Simulation summary

At the ωB97X-D3(BJ) level, gaseous Au(CNMe)⁺ (singlet, cation of: (methyl isocyanide)gold) shows a ZPE of 1.304 eV, a minimum harmonic frequency ω$_{min}$ of 148 cm⁻¹ and a highest harmonic frequency ω$_{max}$ of 3200 cm⁻¹.
At the ωB97X-D3(BJ) level, gaseous Sr(C5Me5) (name: (pentamethylcyclopentadienyl)strontium) shows a ZPE of 6.038 eV.
According to ωB97X-D3(BJ), gaseous CHF2OCH3 (name: difluoromethyl methyl ether) has a ZPE of 1.799 eV.
According to ωB97X-D3(BJ), gaseous SO2⁺ (doublet, cation of: sulfur dioxide) has a ZPE of 0.183 eV.
At the ωB97X-D3(BJ) level, gaseous W(NO)⁺ (quintet, cation of: nitrosyltungsten) (remark: a ground state's spin is unsure) shows a ZPE of 0.186 eV.
At the ωB97X-D3(BJ) level, gaseous Ge(SiH3) (name: (silyl)germanium) shows a ZPE of 0.648 eV, a minimum harmonic frequency ω$_{min}$ of 294 cm⁻¹ and a highest harmonic frequency ω$_{max}$ of 2218 cm⁻¹.
At the ωB97X-D3(BJ) level, gaseous ScCl2(NEtMe)⁻ (doublet, anion of: dichloro(ethylmethylamido)scandium) shows a ZPE of 3.025 eV.
At the ωB97X-D3(BJ) level, gaseous GeBr2I⁻ (singlet, anion of: dibromoiodogermyl radical) shows a ZPE of 0.058 eV.